DFT results

formula	case	theory	remark	result
bare rutile TiO2(110)	ordered monolayer of the thiol C18H38S (R-SH → RS* + H*, R = octadecyl, H* on a surface anion), 5.23 molecules per nm², 2 per cell	r²SCAN+rVV10 on rev-vdW-DF2 geometries	not checked against measurements; sensitive to the slab's thickness; not every molecule is bonded to the surface; protons moved, so the layer isn't quite the equation's product	energy of reaction per attached molecule starting from the unfunctionalised substrate and the gas (negative if downhill) -2.14 eV
bare Ru(0001)	ordered monolayer of the alcohol C8H18O (R-OH → RO* + ½ H2, R = octyl), 4.54 molecules per nm², 2 per cell	rev-vdW-DF2	not checked against measurements	energy of reaction per attached molecule starting from the unfunctionalised substrate and the gas (negative if downhill) -1.35 eV; areal reaction energy ΔE/A (uncoated surface and gas as reference, ΔE < 0 favorable) -6.1 eV/nm²; work function Φ of the uncoated substrate 5.34 eV
OH-terminated α-Al₂O₃(0001) with a bridging OH density of 15.3 nm⁻²	ordered monolayer of the aminosilane C10H17NSi (O-H* + R-SiMe2(NMe2) → O-SiMe2R* + HNMe2, R = phenyl), surface density 2.04 molecules per nm², 2 in each cell	BEEF-vdW on rev-vdW-DF2 geometries	not checked against measurements	energy of reaction per attached molecule starting from the unfunctionalised substrate and the gas (negative if downhill) -0.35 eV
clean Ag(111)	ordered monolayer of the thiol C4H10S (R-SH → RS* + ½ H2, R = butyl), surface density 5.56 molecules per nm², 2 in each cell	BEEF-vdW on rev-vdW-DF2 geometries	not checked against measurements; without the metal adatoms that real thiolates bind	energy of reaction per attached molecule starting from the unfunctionalised substrate and the gas (negative if downhill) -0.51 eV
clean Au(111)	ordered monolayer of the phosphonic acid C8H19O3P (R-PO(OH)2 → RPO3H* + ½ H2, R = octyl), surface density 3.43 molecules per nm², 1 in each cell	optB88-vdW on rev-vdW-DF2 geometries	not checked against measurements; without the herringbone reconstruction	energy of reaction per attached molecule starting from the unfunctionalised substrate and the gas (negative if downhill) -1.35 eV
α-cristobalite SiO₂(101) with 4.9 Q³ silanols per nm²	ordered monolayer of the silanetriol C8H20O3Si (O-H* + R-Si(OH)3 → O-Si(OH)2R* + H2O, R = octyl), surface density 2.45 molecules per nm², 1 in each cell	r²SCAN+rVV10 on rev-vdW-DF2 geometries	not checked against measurements; the silanes aren't cross-linked	energy of reaction per attached molecule starting from the unfunctionalised substrate and the gas (negative if downhill) -1.38 eV
bare Cu(111)	ordered monolayer of the alkyne C8H6 (R-C≡CH → RCC* + ½ H2, R = phenyl), 5.21 molecules per nm², 2 per cell	rev-vdW-DF2	not checked against measurements	energy of reaction per attached molecule starting from the unfunctionalised substrate and the gas (negative if downhill) -0.96 eV; areal reaction energy ΔE/A (uncoated surface and gas as reference, ΔE < 0 favorable) -5.0 eV/nm²; work function Φ of the uncoated substrate 5.08 eV
clean Co(0001)	ordered monolayer of the thiol C2H6S (R-SH → RS* + ½ H2, R = ethyl), surface density 5.44 molecules per nm², 2 in each cell	rev-vdW-DF2	not checked against measurements	energy of reaction per attached molecule starting from the unfunctionalised substrate and the gas (negative if downhill) -1.77 eV; areal reaction energy ΔE/A (uncoated surface and gas as reference, ΔE < 0 favorable) -9.6 eV/nm²; work function Φ of the uncoated substrate 5.23 eV